Simulation summary

GW (G0W0 from r2SCAN) predicts that rhombohedral GaBPAs (R3m) (+1.2% biaxial strain in the (0001) plane) has a computed band gap of 1.57 eV.
r2SCAN meta-GGA predicts that rhombohedral Ta₂Zn₂C (R3̄m) has a bulk modulus of 143 GPa.
mBEEF gives triclinic C₆H₂B₂F₂Se₄ (P1̄) (remark: doubtful) a mean electron effective mass of 1.23 m_e.
DFT (PBEsol) gives monoclinic MgZnSeTe (Cc) a volume of 27.2 Å³/atom.
DFT (PBEsol) gives Fe5Co2Ni (R3m) (+3.6% biaxial strain in the (0001) plane) a volume of 11.6 Å³/atom.
r2SCAN+D3(BJ) predicts that triclinic BiSb₃P₄Te₄ (P1) has a lowest optical phonon at the zone centre (negative if imaginary) of 22.93 cm⁻¹.
OFR2 predicts that orthorhombic K₂PdS₂ (Pbam) has a hole mass (harmonic mean over directions) of 1.340 m_e and an energy relative to the Immm structure of 25.46 meV/atom.
mBEEF predicts that VPdPt (Fmm2) has a density of states within about 0.4 eV of the Fermi level of 0.717 states/eV per atom.
HISS gives cubic LaSm₃N₄ (Pm3̄m) (-3.6% uniaxial strain along [110], other dimensions held) a net magnetic moment of 1.88 μB/atom.
PET-OMat-S (machine-learned potential) predicts that trigonal Na₃Ag₃Zn₂NiO₆ (P31m) has a bulk modulus of 59 GPa.
MS-B86bl predicts that trigonal TiMo₂S₂Se₄ (P3m1) (-2% uniaxial strain along [1-100]) has a computed band gap of 0.00 eV.
DFT (PBEsol) predicts that Pb2SnTiO6 (P4/mmm) has an onset of strong absorption (10 per μm) of 3.131 eV, a reflectance at 589 nm of 25.04 %, a refractive index at 589 nm of 3.003, an extinction coefficient at 589 nm of 0.004, a refractive index at 193 nm of 2.119 and an extinction coefficient at 193 nm of 1.958.
AM05 predicts that monoclinic LaZnSi₂ (P2₁/m) (+1.5% uniaxial strain along [100]) has a density of states within about 0.2 eV of the Fermi level of 0.366 states/eV per atom.
r2SCAN meta-GGA gives tetragonal Cu₄Ru₂NiAl₉ (P4mm) a volume of 13.2 Å³/atom.
BLYP gives CoN2 (P21/c) (on the lattice of IrN2) a net magnetic moment of 0.24 μB/atom.
DFT (PBEsol) gives tetragonal TiCo₅Pt₄ (P4/mmm) a density of states within about 0.2 eV of the Fermi level of 1.519 states/eV per atom, a spin polarisation near the Fermi level of -65.75 % and a largest spin moment on one atom of 1.811 μB.